Computed values

At the r²SCAN level, Ba1 Ni2 Sn2 (P4/nmm) shows a volume-normalised absorption cross-section of a small spherical particle in water over 400–700 nm of 26 μm²/μm³ and a volume-normalised absorption cross-section of a small spherical particle in water over 700–1350 nm of 7.0 μm²/μm³.
At the r²SCAN+U level, Cu2MnO4 (I41/amd) shows an energy offset ΔE to the next same-spin valence band of 0.11 eV.
At the r²SCAN level, Ga5 Hf1 O14 Y3 (P321) shows an ab-plane effective electron mass of 0.46 m0 and an electron mass parallel to the c-axis of 0.35 m0.
According to r²SCAN + spin-orbit coupling, Hg1 Pd1 Se2 (C2/m) has a valence-band spin splitting of 0.00 meV, a k-linear spin-splitting coefficient of the valence band of 0.00 eV Å, a SOC-induced conduction-band spin splitting of 0.00 meV and a k-linear conduction-band spin-splitting coefficient of 0.00 eV Å.
According to r²SCAN, Mg14 Y1 Zr1 (Pm) has a mean Bader charge on yttrium atoms of 0.95 e, a mean Bader charge on magnesium atoms of 0.26 e and a mean Bader charge on zirconium atoms of -4.59 e.
At the r²SCAN level, C1 In1 Mn1 Mo1 (P-3m1) shows a V/N of 13.7 Å³ per atom.
At the r²SCAN level, As1 Bi1 Hf1 Ti1 (P-6m2) shows a bare conduction-electron plasma energy Ep of 2.12 eV, a smallest principal value of unscreened ħω_p of 1.93 eV, an energy of the lowest plasmon mode of 18.20 eV, a solar absorptance αs (opaque) of 48 %, a luminous transmittance T_lum for a 10 nm thin film of 25 % and a hyperbolic window width of 0.00 eV.
At the r²SCAN+U level, In2VF6 (P21/c) shows a bulk elastic modulus of 21 GPa.
According to r²SCAN, Al3 La2 Rh1 Si2 Y1 (Amm2) has an elastic tensor component C11 of 176 GPa, an elastic tensor component C12 of 72.9 GPa, an elastic tensor component C13 of 55.4 GPa, an elastic tensor component C22 of 99.1 GPa, an elastic tensor component C23 of 58.0 GPa and an elastic tensor component C33 of 142 GPa.
According to r²SCAN, SrMg5Au2 (Immm) has a bulk elastic modulus of 47 GPa.
According to r²SCAN, Bi1 Ge1 Pd5 (P4/mmm) has an average volume of palladium atoms by Bader partitioning of 17.2 Å3, an average volume of germanium atoms by Bader partitioning of 12.6 Å3 and an average volume of bismuth atoms by Bader partitioning of 19.2 Å3.
At the r²SCAN+U level, Fe11 O12 (P-1) shows a m* of holes at 11° from the normal to (001) of 22 m0.
According to r²SCAN, Ag2 Pd5 Ta1 (I4/mmm) has an Im ε_inter at ħω = 0.5 eV of 37, an Im ε_inter at ħω = 0.75 eV of 21, an Im ε_inter at ħω = 1 eV of 25, an Im ε_inter at ħω = 1.25 eV of 37, an Im ε_inter at ħω = 1.5 eV of 29 and an Im ε_inter at ħω = 2 eV of 37.
At the r²SCAN level, Al1 La1 Mg1 Ni1 (Amm2) shows a V/N of 20.5 Å³ per atom.
According to r²SCAN, CaNpZr2O8 (Cmmm) has a V/N of 13.7 Å³ per atom.
At the r²SCAN+rVV10 level, Fr1 S4 Tl1 (P1) shows a 6s orbital population per Tl atom (occupied states) of 1.9, a centre of gravity of the occupied Tl 6s states with respect to the top of the valence band of -4.62 eV, a 6p orbital population per Tl atom (occupied states) of 1.0, a 3p orbital population per S atom (occupied states) of 4.4 and a centre of gravity of the occupied S 3p states with respect to the top of the valence band of -3.18 eV.
According to r²SCAN, ScZr2Pd3 (P4/mmm) has an Im ε_inter at ħω = 3 eV of 5.4 and an Im ε_inter at ħω = 5 eV of 13.
According to r²SCAN, Sn-119 Mossbauer data on Nb1 Ru4 Sn3 (I4/mmm) has a mean IS (vs. CaSnO3 or SnO2) of 1.28 mm/s.
At the r²SCAN level, Nd1 Ru4 Sb12 (Im-3) shows a V/N of 23.9 Å³ per atom.
At the r²SCAN+rVV10 shifted to the HSE06 gap level, Na1 Np1 Pb2 Te4 (P2/m) shows a calculated absorption onset energy minus bandgap of 0.19 eV, an optical absorption edge at 10 μm⁻¹ (direct transitions only) of 2.14 eV, an optical absorption coefficient for vertical transitions at a wavelength of 589 nm of 7.5 per μm and an ideal solar cell efficiency for a 0.5 μm thick absorber with direct absorption only of 23.6 %.
At the HSE level, Pd(NO3)2 (P21/c) shows a calculated energy gap of 3.54 eV.
According to r²SCAN, B1 Ce1 Rh3 (Pm-3m) has a wavelength of the dip in R(λ) of 530 nm and a reflectance at the dip of 51 %.
At the r²SCAN level, La2 Si3 Zn1 (Fmmm) shows a 3p orbital population per Si atom (occupied states) of 3.0 and a centroid of the occupied Si 3p PDOS (EF = 0) of -3.58 eV.
At the r²SCAN level, Ca1 Mg1 Pt2 Si2 (P-3m1) shows a wavelength of the dip in R(λ) of 410 nm and a reflectance at the dip of 36 %.
According to r²SCAN shifted to the HSE06 gap, AgCmS2 (P2_1/c) has a n(589 nm) at 30° from c of 3.03, a refractive index for 589 nm light polarised parallel to the b-axis of 3.12 and a 589 nm refractive index along an indicatrix axis inclined at 18° to a of 3.16.
At the r²SCAN level, Na5 O12 Pu3 (P-62m) shows a bandgap calculated with spin–orbit coupling (SOC) of 0.00 eV.
At the r²SCAN level, Ac1 In2 Mg6 (P4/mmm) shows an ε′(633 nm) of -19 and an absorptive part ε2 of the complex permittivity for 633 nm light of 25.
At the HSE level, Ba4In2O7 (Cmcm) shows a calculated smallest direct gap of 2.96 eV and a bandgap calculated with spin–orbit coupling (SOC) of 2.90 eV.
According to r²SCAN shifted to the HSE06 gap, Bi3 Br2 O4 Tl1 (Amm2) has a calculated absorption onset energy minus bandgap of 0.64 eV, an optical absorption edge at 10 μm⁻¹ (direct transitions only) of 3.94 eV, an optical absorption coefficient for vertical transitions at a wavelength of 589 nm of 0.00 per μm and an ideal solar cell efficiency for a 0.5 μm thick absorber with direct absorption only of 3.6 %.
According to r²SCAN, Ga2 V6 Zn1 (P-1) has a principal component of the electric field gradient at the zinc site of -3.77 ×10²¹ V/m², a Zn-site field-gradient asymmetry parameter of 0.95, a Zn NQCC (absolute value) of 11.1 MHz, a highest zero-field quadrupole resonance frequency of the Zn nuclei of 2.97 MHz, a principal component of the electric field gradient at the gallium site of -6.22 ×10²¹ V/m² and a Ga-site field-gradient asymmetry parameter of 0.48.
According to r²SCAN, Au2 Ba1 Mg3 (P6/mmm) (remark: metallic, and in good metals electrons carry most of the heat) has a ratio of bulk to shear moduli (K/G) of 2.26, a longitudinal speed of sound of 3.44 km/s, a sound velocity vT (shear mode) of 1.81 km/s, a mean acoustic wave velocity of 2.03 km/s, a ΘD of 208 K and a minimum phonon thermal conductivity of 0.47 W m⁻¹ K⁻¹.
At the r²SCAN level, Ba1 La1 N7 Si4 (P6_3mc) shows an ab-plane effective electron mass of 0.43 m0 and an electron mass parallel to the c-axis of 0.54 m0.